Computed values

## Cd6Hg2PS7 (Cmm2), middle pair
DFT-r2SCAN results
minimum P–P separation: 5.816 Å

## La3Co3Ni3As5P (P1), middle pair
DFT-r2SCAN results
minimum P–P separation: 3.948 Å

## Be₈PO₇ (Cc, No. 9), middle dopant pair
DFT-r2SCAN results
minimum P–P separation: 3.910 Å

## Ba₄Te₂PS₇ (P1, No. 1), distant pair
DFT-HSE06 results
minimum P–P separation: 4.804 Å